Calculated properties

* solid Bi(C8H18PS2)3 (C8H18PS2 has SMILES CC(C)CP(=S)([S-])CC(C)C), molecular solid, space group: P21/c, formula units per primitive cell: 4: r²SCAN+rVV10//rev-vdW-DF2 (remark: the same calculation in rev-vdW-DF2 missed its lab check on differences between like compounds) static sublimation energy (no vibrations) 199.5 kJ/mol, sublimation enthalpy at 298 K (estimated as the static energy minus 2RT) 194.6 kJ/mol
* solid Mo(iPr-amd)(C3H7N)Cl3 (C3H7N has SMILES CC(C)[N-2]), hypothetical molecular crystal isostructural with the W analogue, space group P21/c, 8 f.u. per primitive cell, ordered approximation to a disordered crystal: r²SCAN+rVV10//rev-vdW-DF2 (remark: the same calculation in rev-vdW-DF2 missed its lab check on differences between like compounds) static sublimation energy (no vibrations) 135.6 kJ/mol, sublimation enthalpy at 298 K (estimated as the static energy minus 2RT) 130.6 kJ/mol
* the sublimation ZnBr2(s) → ZnBr2(g), framework structure, space group I41/acd, 16 formula units per primitive cell: PBE0-D4//rev-vdW-DF2 (remark: the same calculation in rev-vdW-DF2 missed its lab check on differences between like compounds) static sublimation energy (no vibrations) 146.6 kJ/mol, sublimation enthalpy at 298 K 143.1 kJ/mol, D4 dispersion part of the static sublimation energy 59.2 kJ/mol
* sublimation Al2(C4H11OSi)2(CH2SiMe3)4(s) → Al2(C4H11OSi)2(CH2SiMe3)4(g) (C4H11OSi has SMILES C[Si](C)(C)C[O-], CH2SiMe3 has SMILES C[Si](C)(C)[CH2-]), molecular crystal, SG P-1, 2 f.u./primitive cell, hypothetical packing modeled on the Ga analog: r²SCAN-D4//rev-vdW-DF2 (remark: the same calculation in rev-vdW-DF2 missed its lab check on differences between like compounds) static sublimation energy (no vibrations) 143.8 kJ/mol, sublimation enthalpy at 298 K 140.4 kJ/mol, D4 dispersion part of the static sublimation energy 112.2 kJ/mol
* solid La(C12H22NO2)3 (C12H22NO2 has SMILES CCC(C=C([O-])C(C)(C)C)=NCCOC), molecular crystal, SG P-1, 2 f.u./primitive cell, hypothetical packing modeled on the Nd analog: rev-vdW-DF2 (remark: this method missed its lab check on differences between like compounds; this functional's sublimation energies depend on the pseudopotentials) static sublimation energy (no vibrations) 186.7 kJ/mol, sublimation enthalpy at 298 K (estimated as the static energy minus 2RT) 181.7 kJ/mol, energy to separate the crystal into unrelaxed molecules 200.4 kJ/mol, energy change of a free molecule on relaxing from its shape in the crystal -13.7 kJ/mol
* solid Ti(C8H14NO2)2(OtBu)2 (C8H14NO2 has SMILES CC1(C)COC(C(C)(C)[O-])=N1), hypothetical molecular crystal isostructural with the Zr analogue, space group P21/c, 4 f.u. per primitive cell, ordered approximation to a disordered crystal: r²SCAN+rVV10//rev-vdW-DF2 (remark: the same calculation in rev-vdW-DF2 missed its lab check on differences between like compounds) static sublimation energy (no vibrations) 140.7 kJ/mol, sublimation enthalpy at 298 K (estimated as the static energy minus 2RT) 135.7 kJ/mol